First-principles data

At the r2SCAN+rVV10 level, a neutral Ca vacancy (V_Ca) (13-fold site) in Cu₄Ca₃Si₂ (C2/m, no. 12) (27-atom cell, from the pure elements) shows a formation energy of 2.65 eV.
According to r2SCAN meta-GGA, a neutral Mn vacancy (V_Mn) (site 2 of 2) in Mn₃Cs₂Te₄ (Ibam, no. 72) (36-atom cell, from the pure elements) (remark: not the ground state) has a formation energy of 1.98 eV.
According to DFT (PBEsol), a neutral C vacancy (next to 1 Nb, 1 Ta and 4 Ti) in Ti2TaNbC4 (I4/mmm) (32-atom cell, from the pure elements) has a formation energy of 0.63 eV.
According to DFT-LDA, a neutral P-on-S antisite defect (P_S) in Y₈As₃PS₃ (R-3m, no. 166) (30-atom cell, from the pure elements) (remark: doubtful: it includes the strain energy of another functional's geometry) has a formation energy of 1.02 eV.
According to r2SCAN meta-GGA, a neutral Rb vacancy (V_Rb) (site 1 of 2) in RbSbS₂ (P-1, no. 2) (32-atom cell, from the pure elements) has a formation energy of 3.67 eV.
According to HSE06 hybrid DFT, neutral C at an interstitial site (Cᵢ) in Ga₃PdSc₄ (Pmm2, no. 25) (32-atom cell, from the pure elements) (remark: doubtful: it includes the strain energy of another functional's geometry) has a formation energy of -0.07 eV.
According to r2SCAN+D3(BJ), a neutral Zr vacancy (V_Zr) in Pd₅ZrAs (P4/mmm, no. 123) (28-atom cell, from the pure elements) has a formation energy of 3.48 eV.
According to r2SCAN meta-GGA, a neutral La vacancy (V_La) in double perovskite PtNiLa₂O₆ (40-atom cell, from the pure elements) has a formation energy of 11.76 eV.
According to LAK, a neutral Sn-on-Ge antisite defect (Sn_Ge) (next to 1 Si and 3 Sn) in Sn₃GeSi₂ (Cm, no. 8) (36-atom cell, from the pure elements) (remark: doubtful: it includes the strain energy of another functional's geometry) has a formation energy of 0.48 eV.
According to r2SCAN+rVV10, a neutral W-on-Se antisite defect (W_Se) (site 5 of 8) in MoWTa₂Se₈ (P1, no. 1) (24-atom cell, from the pure elements) has a formation energy of 4.69 eV.
According to DFT (PBEsol), a neutral Au vacancy (V_Au) (site 2 of 2) in InAu₂Pd (I-4m2, no. 119) (32-atom cell, from the pure elements) has a formation energy of 0.49 eV.
According to r2SCAN+rVV10, a neutral Ni vacancy (V_Ni) (8-fold site) in Ga₂Ni₄Y₂Sr (C2/m, no. 12) (27-atom cell, from the pure elements) has a formation energy of 0.89 eV.
At the HSE06 hybrid DFT level, a neutral B-on-Fe antisite defect (B_Fe) (next to 4 B, 1 Co, 3 Fe and 7 Ni) in Ni₃CoFe₄B₄ (Amm2, no. 38) (36-atom cell, from the pure elements) (remark: doubtful: it includes the strain energy of another functional's geometry) shows a formation energy of 1.46 eV.
At the rev-vdW-DF2 level, a neutral vanadium vacancy (Vac_V) in Al₂VTi (P4/mmm, no. 123) (36-atom cell, from the pure elements) (remark: doubtful: it includes the strain energy of another functional's geometry) shows a formation energy of 1.45 eV.
According to DFT (PBEsol), a neutral Mg interstitial in MgCd4HgTe6 (Cm) (36-atom cell, from the pure elements) has a formation energy of -0.20 eV.
According to DFT-LDA, a neutral Al-on-Ga antisite defect (Al_Ga) (site 1 of 3) in Al₂Ga₃N₄P (Cm, no. 8) (30-atom cell, from the pure elements) (remark: doubtful: it includes the strain energy of another functional's geometry) has a formation energy of -1.46 eV.